CdZn2SeTe2 (space group No. 8), ε_biax = +2.4% in the (010) plane; PBEsol; mean electron mass: 0.06 electron masses
W3Ag (space group No. 10), under biaxial strain of +3% in the (010) plane, other dimensions fixed; EAM (force field); energy relative to the unstrained cell: 55.12 meV/atom; mean in-plane stress, positive in tension: 16.92 GPa
PbHg2S2Se (space group No. 156); PBEsol (remark: doubtful: the gap is so narrow that the bands may be inverted); hole mass (harmonic mean over directions): 0.740 m_e
ZrNi4In (space group No. 216); PBEsol; density: 9.200 g/cm³; mean distance to the nearest neighbour: 2.551 Å; lattice constant a: 6.828 Å; mean distance from the In site to its 16 nearest neighbours: 2.862 Å
ordered Si0.5Ge2.5P4 (space group No. 6); PBEsol; volume: 22 Å³ per atom
AlInB2Sb4 (space group No. 115), under biaxial strain of +2% in the (110) plane, other dimensions fixed; PBE; density of states within about 0.4 eV of the Fermi level: 0.154 states/eV per atom; energy relative to the unstrained cell: 8.350 meV/atom; mean in-plane stress, positive in tension: 2.523 GPa
ordered Ga0.5Al0.5As (space group No. 8), under biaxial strain of +1.6% in the (100) plane, other dimensions fixed; GFN1-xTB (tight binding); energy relative to the unstrained cell: 5.183 meV/atom; mean in-plane stress, positive in tension: 2.179 GPa
tetragonal PbTiO3 (space group P4mm), -0.8% uniaxial strain along [001]; PBE; energy relative to the unstrained cell: 0.171 meV/atom; uniaxial stress, positive in tension: -0.218 GPa
HgMnSi (space group No. 216); PBE (remark: not the ground state); energy of formation: 0.6 eV per atom
CoPtNi2Si4 (space group No. 6), [100] axis strained uniaxially by +1.6%; SevenNet-0 (machine-learned potential); volume: 13 Å³ per atom
BiSbI6, sheet; r2SCAN; electron affinity: 3.9 eV
Sc2In3AlN6 (space group Pm), +1% uniaxial strain along [100]; PBEsol (remark: doubtful); hole mass (harmonic mean over directions): 0.756 m_e
GaInAsSb (space group No. 160); PET-OMat-S (machine-learned potential); energy of formation: -0.1 eV per atom
ZrVCoSi2 (space group No. 119); PBEsol; volume: 14 Å³ per atom
Sc3C2Br (space group No. 164), fixed Sc3C2Cl cell; TASK; mean electron mass: 0.49 electron masses
InPbTe2 (space group No. 123); MACE-MPA-0 (machine-learned potential) (remark: without LO-TO splitting); top optical phonon: 84 cm⁻¹
Ba4SrV5O15 (space group No. 1); r2SCAN; net moment: 0.1 μB per atom
4H-Ge (space group P63/mmc), +2.25% biaxial strain in the (0001) plane; LDA; mean in-plane stress, positive in tension: 3.384 GPa
Pd3Mg3Al2 (space group Pmm2), on the lattice of Pd3Cd3Al2; PBE; density of states within about 0.2 eV of the Fermi level: 0.359 states/eV per atom
Sb2SSeI2, sheet, -3% biaxial strain in its plane; PBE+D3; mean electron mass: 0.51 electron masses
BeLa2Sb2Te (space group P-6m2), at 3 GPa; rev-vdW-DF2; volume: 35 Å³ per atom
TiMoN2 (space group No. 187), [1-100] axis strained uniaxially by +2.4%; PBE; mean transverse strain: -0.611 %
thiospinel Co3S4, ε_biax = -1% in the (001) plane; PBEsol; density of states within about 0.4 eV of the Fermi level: 0.597 states/eV per atom; energy relative to the unstrained cell: 1.783 meV/atom; mean in-plane stress, positive in tension: -2.251 GPa
TiGeSi2O8 (space group P3m1); rSCAN; hole mass (harmonic mean over directions): 1.915 m_e
Ti3MoSi3Ge (space group No. 25), ε_biax = -1.2% in the (001) plane; PET-MAD-S 1.6 (machine-learned potential); volume: 15 Å³ per atom
MnCoPt2 (space group No. 47), [100] axis strained uniaxially by -2.4%; PBEsol; net moment: 0.0 μB per atom
fcc Ti; PBEsol; density of states within about 0.2 eV of the Fermi level: 1.641 states/eV per atom; mean Fermi velocity: 3.581 10⁵ m/s; energy relative to the hcp structure: 56.97 meV/atom
ordered Sn0.5Si0.5O2 (space group No. 166); HSE06@PBE; calculated smallest direct gap: 3.505 eV
zinc-blende BeSe (space group No. 216); HSE06@PBE; calculated band gap: 3.4 eV [expt.: band gap = 4.2 eV]
vacancy-ordered double perovskite Rb2TeCl6, under biaxial strain of -3.6% in the (001) plane, other dimensions fixed; PET-MAD-S 1.6 (machine-learned potential); energy relative to the unstrained cell: 9.176 meV/atom; mean in-plane stress, positive in tension: -1.526 GPa
Au2Ni3Sn2 (space group No. 8); PBE; lattice constant a: 11.72 Å; lattice constant b: 4.073 Å; lattice constant c: 5.335 Å; density: 11.28 g/cm³; mean distance to the nearest neighbour: 2.553 Å; β of the conventional cell: 111.1 °
MoCr3Si4 (space group R3); PBE (remark: doubtful: it includes the strain energy of another functional's geometry); energy of formation: -0.3 eV per atom